DFT results

| Crystal | Space group | Case | Method | Remark | Result |
|---|---|---|---|---|---|
| amorphous In-Ga-Zn oxide (In:Ga:Zn = 5:1:6) | - | O atom (neighbours Zn at 1.96 Å (which has 4 O), Zn at 1.98 Å (4 O), Zn at 2.03 Å (5 O), In at 2.14 Å (5 O)), defect-free, quenched sample 7, 1 eV broadening, energy scale calibrated to ZnO's measured peak | LAK with a full core hole on r²SCAN geometries | not checked against measurements; a learned potential made the glass | O K-edge absorption intensity at the top of peak 1 of 2 (as a cross section) 1.48 Mb; O K-edge absorption cross section at the 2nd of 2 peaks 0.57 Mb |
| H_i in the interfacial region of HfO2 on Si(001) | - | 7.9 Å into the Si from interface 2, the lower (001) face of Si against HfO2, bonded to 2 Si at charge +1, bonded to 1 Si at charge -1, Fermi level at the VBM of Si, against H2 molecules | HSE06 | one site in one model; its depth differs with its charge; not checked against measurements | E^f (q = -1) 2.43 eV |
| 4H-SiC | - | B substituting for Si next to Be substituting for Si, 4H polytype, charge 0, spin 1/2, on the hexagonal site of Si and the hexagonal site of Si, about C1 symmetry, nucleus: C with 1 Be at 1.82 Å and 3 Si at 1.86 to 1.87 Å, with the most spin | PBEsol on HSE06 geometries | the cell is far too small for this state | A_iso(¹³C) 4.71 MHz; b(¹³C) (where A∥ = a + 2b) 6.20 MHz; net unpaired spin inside the atomic Voronoi polyhedron 0.060 electrons |
| bare Cu(100) slab | - | Cl atom (in Cl3Si; bonded to Si) of reacted SiCl4 (split into Cl3Si (on Cu) and Cl (on Cu)), coverage 0.99 per nm² | RPBE ΔSCF on r²SCAN+rVV10 geometries | not checked against measurements; other products may be lower | Cl 2p3/2 BE shift (after adding the work function of the surface without adsorbates, reference: Cl attached to Si in SiCl4 vapor) -2.98 eV |
| Ta(NH2)I4* decomposition to TaI4* and NH2* over the N-terminated (10-11) facet of epsilon-TaN | - | - | harmonic transition-state theory on r²SCAN+rVV10//rev-vdW-DF2 | the same calculation in rev-vdW-DF2 missed its lab check on barriers; the barrier may be far too high, as the path may not begin at the reactant's lowest pose; only an estimate, as no saddle converged | log₁₀ of the forward rate constant kf (s⁻¹) at 200 °C 2.0; log₁₀ of the forward rate constant kf (s⁻¹) at 300 °C 4.0; log₁₀ of the forward rate constant kf (s⁻¹) at 400 °C 5.4; log10 of the site-normalized backward rate constant in s⁻¹ at unit coverages, 300 °C -1.0 |
| monoclinic-phase HfO2 (-111), bare, then loaded with HF at 0.8 per square nanometre | - | recoil ejection of HfF from the surface, kick along the outward normal to the group HfF as a whole with ligands that it shared with its neighbours, which has 6 Hf-O and 1 F-Hf bonds to the surface and whose Hf lies 1.71 Å below the highest atom, 1.31 nm² cell at 0 K | PBEsol on r²SCAN geometries | not checked against measurements | energy to remove a neutral HfF fragment to infinity without any relaxation 22.02 eV |
| amorphous In-Ga-Zn oxide (In:Ga:Zn = 3:2:1) | - | O atom (bonded to 3 In; 3.67 Å from the defect) at an O vacancy (charge +2; the missing O was bonded to 4 In; nearest metals In at 2.3 Å, In at 2.4 Å, In at 2.6 Å, In at 2.7 Å and Ga at 3.3 Å) | LAK on r²SCAN geometries | such values missed their lab check; a learned potential made the glass; the structure isn't a minimum in HSE06 | ¹⁷O C_Q 5.15 MHz |
| Mo(211) slab, initially bare, with S surface coverage of 4.1 atoms per square nanometre | - | 0.97 nm² cell | r²SCAN+rVV10 | from a provisional projection; r2SCAN+rVV10's magnetism here may be an artefact | mean ICOHP per S-Mo bond, added S with 4 Mo neighbors -2.58 eV; mean sulfur–molybdenum bond order (ICOBI) for added sulfur bound to 4 Mo 0.41 |
| C dangling bond (three Si back bonds) near the interface of SiO2 with the polar faces of 4H-SiC | - | 0.8 Å into the 4H-SiC from interface 2, the C face, (000-1), of 4H-SiC against SiO2, total charge +1, reaction: C-F → bare C + F in a nearby bond | HSE06 | one path at one site in one model; a doubtful saddle; an unconfirmed saddle; not checked against measurements | energy of the transition state relative to the neutral passivated site alone and a hole at the valence edge of 4H-SiC 3.75 eV |
| bare Ir(111) | - | O atom (in C10H9Co2O4; bonded to C; O-C 1.14 Å; one of 2 alike) of reacted dicobalt hexacarbonyl tert-butylacetylene (split into C10H9Co2O4 (on Ir), 2 × CO (on Ir) and H (on Ir)), coverage 0.63 per nm² | r²SCAN ΔSCF on r²SCAN+rVV10 geometries | not checked against measurements; other products may be lower; a charge-transfer final state, so the main line may lie higher | ΔEB(O 1s) + Φ(adsorbate-free surface), relative to gaseous Co2(CO)6(HC≡CtBu), O bonded to C -1.64 eV; final-state (screening) part of the O 1s shift (relative to O bonded to C in gaseous CCTBA, after adding the adsorbate-free surface's work function) -2.02 eV |
| a-InGaZnO (In:Ga:Zn = 1:3:6) | - | O atom (bonded to 1 In and 2 Ga; 3.49 Å from the defect) at an O vacancy with one H 2.4 Å away (charge -1; as H on metal; the missing O was bonded to 2 In, 1 Ga and 1 Zn; the metals nearest to the vacant site are In at 1.7 Å, Ga at 1.9 Å, Zn at 2.3 Å, In at 2.6 Å and Zn at 3.4 Å) | r2SCAN | such values missed their lab check; a learned potential made the glass; it may ionize in a larger cell; metals trap two of the electrons, and in HSE06 such forms are almost never as stable as charge +1 | ¹⁷O C_Q 4.42 MHz; EFG asymmetry parameter η 0.71 |
| gas-phase dissociation SeCl(NEt2) → Se(NEt2) + Cl | - | - | ωB97M-V//ωB97X-D3(BJ) | not checked against measurements | bond dissociation energy D_0 2.55 eV |
| alpha-quartz SiO2 | P3221 | N on O's site next to Zr on Si's site, charge +2, spin 1/2, about C1 symmetry, nucleus: O with 1 N at 1.32 Å, 1 Si at 1.74 Å and 1 Zr at 2.89 Å, 1.32 Å from the atom with the most spin | HSE06 | - | ¹⁷O isotropic hyperfine coupling constant -33.4 MHz; ¹⁷O anisotropic hfi parameter (A∥ − a)/2 -52.4 MHz; CQ(¹⁷O) -12.7 MHz; EFG asymmetry parameter η 0.57; net unpaired spin inside the atomic Voronoi polyhedron 0.286 electrons; l = 0 projected spin population in the atom's PAW sphere 0.006 electrons |
| cubic diamond (C) | - | Sn on a lattice site next to a single vacancy, charge 0, spin 1, about D3d symmetry, nucleus: Sn with 6 C at 2.09 Å, part of the defect, 2.09 Å from the atom with the most spin | PBEsol on HSE06 geometries | - | net unpaired spin inside the atomic Voronoi polyhedron 0.040 electrons |
| non-crystalline Ga-Zn oxide of metal composition Ga:Zn = 2:1 | - | O atom (bonded to 2 Ga and 2 Zn; to 1 Ga and 2 Zn without the defect; 3.72 Å from the defect) at interstitial H (charge +1; as a hydroxyl; nearest metals Ga at 2.3 Å, Zn at 2.4 Å, Ga at 2.5 Å, Ga at 2.5 Å and Zn at 2.6 Å) | r2SCAN | not checked against measurements; a learned potential made the glass; without the cell's charged background, about 0.2 eV higher per unit of positive charge; with the core hole its sign may differ | initial-state oxygen 1s core-electron binding energy minus its mean value in the film without defects -0.64 eV; O 1s binding energy shift in the initial-state approximation, relative to the same atom without the defect 0.20 eV |
| monoclinic ZrO2 | P2_1/c, no. 14 | Nb substituting for Zr next to Sr substituting for Zr, charge -1, atom: O with 1 Nb at 1.84 Å, 1 Zr at 2.18 Å and 1 Sr at 2.35 Å, 1.8 Å from the defect | HSE06 ΔSCF on r²SCAN geometries | such values missed their lab check | O 1s binding energy shift with respect to the corresponding site in the pristine bulk -0.06 eV; O 1s core-level binding energy shift relative to the average over O sites in the perfect crystal -0.31 eV |